{"compound": "beta-Ga2O3", "space_group": "C2/m", "system": "Be on Ga's site, on the Ga site with 4 O neighbours at a mean 1.84 Å, net spin 2 μB at charge +1 and 1 μB at charge 0", "method": "HISS", "remark": "the same atoms are lower as another defect; such values missed their lab check", "vertical emission energy if radiative (electron capture at charge +1) [eV]": 2.66}
{"compound": "α-Al2O3", "system": "substitutional Ni impurity at the Al site (NiAl), net spin 1 μB at charge 0 and 2 μB at charge -1", "method": "r2SCAN meta-GGA", "remark": "such energies were too low in their lab check", "vertical emission energy if radiative (electron capture at charge 0) [eV]": 4.05, "vertical photoionization energy (electron release from charge -1) [eV]": 6.35, "vertical emission energy if radiative (hole capture at charge -1) [eV]": 0.80, "vertical photoionization energy (hole release from charge 0) [eV]": 3.10}
{"compound": "monoclinic HfO2", "space_group": "No. 14", "system": "Sr-vacancy pair (SrHf–VO), on the O site with 3 Hf neighbours at a mean 2.08 Å, net spin 0 μB at charge +2 and 1 μB at charge +1, in a metastable form at charge +2", "method": "DD-r2SCAN", "remark": "may be a broken-symmetry spin state; one charge is never the lowest (negative U); such values missed their lab check", "vertical emission energy if radiative (electron capture at charge +2) [eV]": 4.28}
{"compound": "wurtzite AlN", "space_group": "P63mc", "system": "W on Al's site, net spin 3 μB at charge 0 and 4 μB at charge -1", "method": "HSE06 hybrid DFT", "remark": "the spin is unsure; such energies were too low in their lab check", "vertical emission energy if radiative (electron capture at charge 0) [eV]": 0.36, "vertical photoionization energy (electron release from charge -1) [eV]": 1.92, "vertical emission energy if radiative (hole capture at charge -1) [eV]": 3.68, "vertical photoionization energy (hole release from charge 0) [eV]": 5.23}
{"compound": "Ge", "system": "In-vacancy pair (InGe–VGe), net spin 1 μB at charge 0 and 0 μB at charge -1", "method": "HISS", "remark": "it has rearranged away from the named sites; the spin is unsure; such values missed their lab check", "vertical emission energy if radiative (electron capture at charge 0) [eV]": 0.77, "vertical photoionization energy (electron release from charge -1) [eV]": 0.83, "vertical emission energy if radiative (hole capture at charge -1) [eV]": 0.23, "vertical photoionization energy (hole release from charge 0) [eV]": 0.29}
{"compound": "MgO", "system": "substitutional Ag impurity at the Mg site (AgMg), net spin 1 μB at charge 0 and 0 μB at charge -1", "method": "HISS", "remark": "such values missed their lab check", "vertical emission energy if radiative (electron capture at charge 0) [eV]": 3.15, "vertical photoionization energy (electron release from charge -1) [eV]": 5.98, "vertical emission energy if radiative (hole capture at charge -1) [eV]": 1.83, "vertical photoionization energy (hole release from charge 0) [eV]": 4.66}
{"compound": "monoclinic ZrO2", "space_group": "P21/c", "system": "Pt on Zr's site, net spin 1 μB at charge -3 and 0 μB at charge -4, in a metastable form at charge -3", "method": "DD-r2SCAN", "remark": "it has rearranged away from the named sites; one charge is never the lowest (negative U); the host also self-traps holes; such values missed their lab check", "vertical emission energy if radiative (hole capture at charge -4) [eV]": 2.75, "vertical photoionization energy (hole release from charge -3) [eV]": 5.54}
{"compound": "HfZrO4", "space_group": "Pc", "system": "Sb on Hf's site, net spin 0 μB at charge +1 and 1 μB at charge 0", "method": "DD-r2SCAN", "remark": "one charge is never the lowest (negative U); the host also self-traps holes; such values missed their lab check", "vertical emission energy if radiative (hole capture at charge 0) [eV]": 2.44, "vertical photoionization energy (hole release from charge +1) [eV]": 5.69}
{"compound": "C", "space_group": "No. 227", "system": "O-vacancy pair (OC–VC), net spin 0 μB at charge +2 and 1 μB at charge +1", "method": "DD-r2SCAN", "remark": "may be a broken-symmetry spin state; such values missed their lab check", "vertical emission energy if radiative (electron capture at charge +2) [eV]": 5.27, "vertical photoionization energy (electron release from charge +1) [eV]": 5.52, "vertical emission energy if radiative (hole capture at charge +1) [eV]": 0.07, "vertical photoionization energy (hole release from charge +2) [eV]": 0.32}
{"compound": "4H-SiC", "system": "Ga-vacancy pair (GaSi–VSi), on the hexagonal site of Si and the quasi-cubic site of Si, net spin 3 μB at charge -2 and 2 μB at charge -3", "method": "HISS", "remark": "the spin is unsure; the pair isn't bound at some charges; such values missed their lab check", "vertical emission energy if radiative (electron capture at charge -2) [eV]": 0.26, "vertical photoionization energy (electron release from charge -3) [eV]": 1.07, "vertical emission energy if radiative (hole capture at charge -3) [eV]": 2.61, "vertical photoionization energy (hole release from charge -2) [eV]": 3.42}
{"compound": "α-quartz SiO2", "space_group": "No. 154", "system": "Al-Zr pair (AlSi–ZrSi), net spin 2 μB at charge +1 and 1 μB at charge 0, in a metastable form at charge 0", "method": "r2SCAN meta-GGA", "remark": "it has rearranged away from the named sites; the same atoms are lower as another defect; one charge would lose its carrier to a band; such energies were too low in their lab check", "vertical emission energy if radiative (electron capture at charge +1) [eV]": 4.42, "vertical photoionization energy (hole release from charge +1) [eV]": 2.18}
{"compound": "cubic Y2O3", "space_group": "Ia-3", "system": "Cu on Y's site, on the Y site with 6 O neighbours at a mean 2.28 Å, net spin 2 μB at charge 0 and 1 μB at charge -1, in a metastable form at charge -1", "method": "DD-r2SCAN", "remark": "such values missed their lab check", "vertical emission energy if radiative (electron capture at charge 0) [eV]": 3.32, "vertical photoionization energy (electron release from charge -1) [eV]": 5.85}